Computed values

H-terminated Si(100)-(2×1) (one H per dimer atom), Ta atom (in a molecule with no bond to the surface; bonded to 5 N) of intact adsorbed Ta(NMe2)5, adsorbate coverage of 0.85 per nm² / r²SCAN+rVV10 / minimum Ta–N bond length: 1.98 angstrom / longest Ta–N bond length: 2.04 angstrom / vertical offset Δz from the highest non-H atom of the pre-adsorption surface: 4.6 angstrom
clean, distorted cubic TaN(100) surface, surface Ta atom (bonded to 5 N, and to N of the adsorbate; 0.5 Å below the adsorbate-free surface's top heavy atom; one of 3 alike) beside intact adsorbed Hf(NEtMe)4, adsorbate coverage of 0.65 per nm² / r²SCAN+rVV10 (remark: the thin slab distorts; the surface is metastable, as it has a lower form) / minimum Ta–N bond length: 2.18 angstrom / longest Ta–N bond length: 2.30 angstrom / surface–adsorbate Ta–N bond length: 2.37 angstrom
hydroxylated monoclinic HfO2(-111), with 2.3 terminal OH and 2.3 bridging OH per nm², Ta atom (in C16H40N4Ta; bonded to 4 N, and to O of the surface) of reacted Ta(NtBu)(NEt2)3 (turned into C16H40N4Ta (with H from the slab, on O)), coverage 0.57 per nm² / r²SCAN+rVV10 (remark: other products may be lower) / minimum Ta–N bond length: 1.80 angstrom / longest Ta–N bond length: 2.26 angstrom / tantalum–oxygen bond distance to the surface: 2.21 angstrom / vertical offset Δz from the highest non-H atom of the pre-adsorption surface: 2.5 angstrom